Calculated properties

At the DFT-HSE06 level, Hg6SiSe8 in P-42m, #111 shows a calculated VBM–CBM gap of 0.66 eV.
At the r2SCAN+rVV10 level, the (01-11) face of BSF in P3c1, #158 (remark: may be polar) shows a surface energy σ of 0.85 J/m^2.
According to r2SCAN+rVV10, Al2ZnGeAs4 in I-42m, #121 has a calculated density of 4.53 g/cm3, an E_compound − E_competing phases of 9 meV/atom and a cohesion energy of 3.59 eV/atom.
According to band alignment in G0W0 (on r2SCAN's bands), the (112) face of TlAsO4 (thallium(III) arsenate) in Cmcm, #63 (remark: about 0.7 eV more on a face of like energy; a learned potential puts a cut that couldn't be used 0.05 J/m² lower) has a G0W0 ionization potential of 9.03 eV and a one-shot GW electron affinity at the most stable facet of 6.63 eV.
According to PET-MAD, on structures that it relaxed and DFT didn't, the (001) face of Bi3In5O in I4/mcm, #140 (remark: on the In side of (001), O next to In, H to O) has an energy barrier for H2O(ads) dissociation from a machine learning force field (MLFF), with structures optimised by the same model of 0.01 eV and a co-adsorption energy of neighbouring H2O fragments from a machine-learning interatomic potential at its own optimised geometries of -0.35 eV.
According to DFT-r2SCAN, CaSi2S5 in C2/m, #12 has a heat of formation of -1.15 eV/atom.
According to DFT-r2SCAN, Pb2Rh3Sc2 in P4/mmm, #123 has a heat of formation of -0.64 eV/atom.
At the r2SCAN+rVV10 level, the (001) face of arsenopyrite-type rhodium diantimonide shows a WF of 4.67 eV.
At the DFT-r2SCAN level, NiRu3Pt3 in Pnma shows a calculated density of 16.06 g/cm3, a cohesion energy of 5.82 eV/atom and a density of states at the Fermi level of 0.85 per eV per atom.
At the DFT-r2SCAN level, the (100) face of Cu2MgCa2 in Immm, #71 shows a WF of 2.49 eV.
According to DFT-r2SCAN, Sc2O in P42/mnm has a mean atomic volume of 15.3 Å³ per atom.
At the r2SCAN+rVV10 level, EuZnIn12Se7S7 in R3 shows a heat of formation of -0.66 eV/atom.
At the r2SCAN+rVV10 level, W2ZrSrBa2O5N4 in Cc, #9 shows an elastic shear modulus of 63 GPa and a Young's modulus of elasticity of 164 GPa.
At the DFT-r2SCAN level, Sc6K2Se6S3 in P6_3/mcm, #193 shows an elastic shear modulus of 29 GPa and a Young's modulus of elasticity of 71 GPa.
According to a learned potential, on slabs that it relaxed and DFT didn't, MnCu4Sn in F-43m (face: (1 0 0)) has a Wulff-averaged surface energy from slabs optimized by a machine learning interatomic potential without DFT relaxation of 1.49 J/m^2, an area fraction of the dominant facet family in the Wulff shape (MLIP-relaxed slabs, no DFT relaxation) of 29 %, an equilibrium morphology flatness from MLFF-optimised slabs without DFT re-optimisation of 1, an equilibrium crystal shape (ECS) elongation from MLFF-relaxed slabs without DFT relaxation of 1, an equilibrium morphology sphericity (slabs optimised by ML potential, not by DFT) of 0.98 and an area fraction of {100} facets in the Wulff shape (MLIP-relaxed slabs, no DFT relaxation) of 11 %.
At the DFT-HSE06 level, Ta2SrSe4 in Pbcm, #57 shows a calculated direct gap Eg^dir of 1.10 eV and a calculated energy gap including spin-orbit interaction of 0.86 eV.